Calculations on C on O's site next to Ge on Zr's site in monoclinic ZrO2 (P21/c) (charge -1, spin 1/2, on the O site with 4 Zr at a mean 2.21 Å, about C1 symmetry, nucleus: Zr with 6 O at 2.07 to 2.29 Å and 1 C at 2.50 Å, 2.5 Å from the atom with the most spin) with DD-PBE0 on HSE06 geometries (remark: this charge is never the stable one; the isotropic part lacks core polarization) yield a ⁹¹Zr anisotropic hyperfine coupling constant b (A∥ = a + 2b) of -2.16 MHz.